Simulation summary

When trigonal barium disilicide ((10-10)-plane biaxial strain: +1.5%, cell clamped out of plane) is calculated with r2SCAN, the mean nearest-neighbour (NN) spacing is 2.747 Å, the shortest Ba–neighbor distance in the first coordination shell is 3.329 Å and the longest center-to-vertex distance in the Ba coordination polyhedron is 3.351 Å. When the niobium tungsten silicide NbW2Si6 (C222) is calculated with MS2, the DOS near EF (about ±0.2 eV) is 0.242 states/eV per atom.